First-principles data

When amorphous 71TiO₂–29Bi₂O₃ (mol%) is calculated with r²SCAN+rVV10 (remark: a learned potential made the glass), the mass per unit volume is 6.429 g/cm3, the E is 85.2 GPa, the mean cation coordination number is 5.64, the average bond length is 2.125 Å and the E_form is -2.52 eV atom⁻¹. We ran r²SCAN with HSE06's shift on amorphous As50Sb20Te30 (remark: a learned potential made the glass) and found that its RI at 1550 nm is 5.011. When amorphous Si₀.₅₅Al₀.₃B₀.₁₅O₀.₇₆₂N₀.₆₇₆ is calculated with r²SCAN with HSE06's shift (remark: a learned potential made the glass), the calculated optical band gap E_g from the Tauc plot is 5.19 eV and the RI at 633 nm is 1.768. When amorphous Si₁₂Te₅₀S₃₈ is calculated with r²SCAN with HSE06's shift (remark: a learned potential made the glass), the RI at 1550 nm is 3.665. We ran r²SCAN with HSE06's shift on amorphous 51ZrO₂–32TiO₂–17HfO₂ (mol%) (remark: a learned potential made the glass) and found that its calculated optical band gap E_g from the Tauc plot is 4.31 eV and its RI at 633 nm is 2.230. When amorphous H₄₈B₁₈N₁₈C₁₆ (ρ = 2.322 g/cm³) is calculated with r²SCAN+rVV10 (remark: a learned potential made the glass), the E is 253 GPa, the average atomic coordination is 3.77, the average bond length is 1.518 Å, the E_form is -0.161 eV atom⁻¹ and the hydrostatic pressure P is 31 GPa. When amorphous 28.2La₂O₃–38.5HfO₂–25.6PbO–7.7SiO₂ (mol%) is calculated with DFT-r2SCAN (remark: a learned potential made the glass), the DC dielectric constant is 22.1. When amorphous 33.3La₂O₃–60HfO₂–6.7PbO (mol%) is calculated with r²SCAN+rVV10 (remark: a learned potential made the glass), the mass per unit volume is 7.621 g/cm3, the E is 93.9 GPa, the mean cation coordination number is 6.40, the average bond length is 2.319 Å and the E_form is -3.65 eV atom⁻¹. We ran r²SCAN with HSE06's shift on amorphous Ge₁₇Se₅₅S₂₈ (remark: a learned potential made the glass) and found that its RI at 1550 nm is 2.333. We ran r²SCAN with HSE06's shift on amorphous 40.9La₂O₃–40.9Sc₂O₃–18.2HfO₂ (mol%) (remark: a learned potential made the glass) and found that its calculated optical band gap E_g from the Tauc plot is 5.29 eV and its RI at 633 nm is 2.091. When amorphous La91Zr9 oxide is calculated with DFT-r2SCAN (remark: a learned potential made the glass), the DC dielectric constant is 26.2. When amorphous 49.6Ta₂O₅–21.4Bi₂O₃–15.4ZnO–13.7TiO₂ (mol%) is calculated with r²SCAN+rVV10 (remark: a learned potential made the glass), the mass per unit volume is 7.585 g/cm3, the E is 69.2 GPa, the mean cation coordination number is 5.49, the average bond length is 2.049 Å and the E_form is -2.63 eV atom⁻¹. We ran DFT-r2SCAN on amorphous 85TiO₂–8WO₃–7ZrO₂ (mol%) (remark: a learned potential made the glass) and found that its DC dielectric constant is 29.4. We ran r²SCAN+D3 on amorphous As₁₉Ge₇Sb₇Se₆₇ (remark: a learned potential made the glass) and found that its E_form is -0.0807 eV atom⁻¹. We ran DFT-r2SCAN on amorphous Si₀.₉₄Sr₀.₀₆O₀.₄₃₁N₁.₀₀₆ (remark: a learned potential made the glass) and found that its DC dielectric constant is 7.79. We ran DFT-r2SCAN on amorphous Ni50Ti28N22 (remark: a learned potential made the glass) and found that its mass per unit volume is 6.825 g/cm3, its average atomic coordination is 10.4, its average bond length is 2.481 Å and its E_form is -0.627 eV atom⁻¹. When amorphous 66.7SiO₂–14.8CaO–12.7ZnO–5.8B₂O₃ (mol%) is calculated with r²SCAN+rVV10 (remark: a learned potential made the glass), the mass per unit volume is 2.607 g/cm3, the E is 57.8 GPa, the mean cation coordination number is 4.19, the average bond length is 1.804 Å and the E_form is -2.85 eV atom⁻¹. We ran DFT-r2SCAN on amorphous H₅₀C₃₃Si₁₁O₆ (ρ = 2.115 g/cm³) (remark: a learned potential made the glass) and found that its DC dielectric constant is 5.41. When amorphous H₄₀N₃₀Si₃₀ (ρ = 2.188 g/cm³) is calculated with r²SCAN with HSE06's shift (remark: a learned potential made the glass; this method failed a lab check: refractive index), the RI at 633 nm is 1.917. When Fe₇₂Co₁₈B₁₀ glass is calculated with DFT-r2SCAN (remark: a learned potential made the glass), the mass per unit volume is 7.687 g/cm3, the average atomic coordination is 12.4, the average bond length is 2.528 Å and the E_form is 0.0683 eV atom⁻¹. When amorphous Si35Ta35La30 oxynitride with 40% N is calculated with DFT-r2SCAN (remark: a learned potential made the glass), the calculated bandgap with tail states is 2.89 eV. We ran DFT-r2SCAN on amorphous 85.7SiO₂–14.3Li₂O (mol%) (remark: a learned potential made the glass) and found that its DC dielectric constant is 5.02. We ran DFT-r2SCAN on amorphous Hf₀.₆₆Al₀.₁₉Si₀.₁₅O₀.₇₆₂N₀.₇₆₂ (remark: a learned potential made the glass) and found that its DC dielectric constant is 18.2. When Fe₆₅Ga₁₉B₁₆ glass is calculated with DFT-r2SCAN (remark: a learned potential made the glass), the mass per unit volume is 7.448 g/cm3, the average atomic coordination is 12.0, the average bond length is 2.519 Å and the E_form is -0.00158 eV atom⁻¹. We ran r²SCAN+rVV10 on amorphous Zn69W20In6Ga5 oxide (remark: a learned potential made the glass) and found that its mass per unit volume is 6.032 g/cm3, its E is 69.3 GPa, its mean cation coordination number is 4.54, its average bond length is 1.960 Å and its E_form is -1.81 eV atom⁻¹. We ran r²SCAN+rVV10 on amorphous As22Te49S29 (remark: a learned potential made the glass) and found that its mass per unit volume is 4.686 g/cm3, its E is 18.3 GPa, its average atomic coordination is 2.33, its average bond length is 2.547 Å and its E_form is 0.0507 eV atom⁻¹. When amorphous 25.4Al₂O₃–45.1MgO–16.9SiO₂–12.5TiO₂ (mol%) is calculated with DFT-HSE06 (remark: a learned potential made the glass), the calculated bandgap with tail states is 4.63 eV. When amorphous Si₀.₇Al₀.₃O₁.₃₄₅N₀.₃₃₆ is calculated with r²SCAN with HSE06's shift (remark: a learned potential made the glass), the calculated optical band gap E_g from the Tauc plot is 5.69 eV and the RI at 633 nm is 1.596. When amorphous Si₀.₅₇Al₀.₃Y₀.₁₃O₁.₀₈₇N₀.₄₆₆ is calculated with DFT-r2SCAN (remark: a learned potential made the glass), the DC dielectric constant is 8.29. We ran r²SCAN+rVV10 on amorphous H₄₅C₂₈Si₁₇O₁₀ (ρ = 2.309 g/cm³) (remark: a learned potential made the glass) and found that its E is 131 GPa, its average bond length is 1.748 Å, its E_form is -0.418 eV atom⁻¹ and its hydrostatic pressure P is 11 GPa. We ran DFT-r2SCAN on amorphous 66.7SiO₂–29.3B₂O₃–4Al₂O₃ (mol%) (remark: a learned potential made the glass) and found that its DC dielectric constant is 3.72. We ran r²SCAN+rVV10 on amorphous As₂₆Ge₂₄Sb₂₀Te₃₀ (remark: a learned potential made the glass) and found that its mass per unit volume is 5.495 g/cm3, its E is 29.0 GPa, its average atomic coordination is 3.01, its average bond length is 2.656 Å and its E_form is 0.0766 eV atom⁻¹.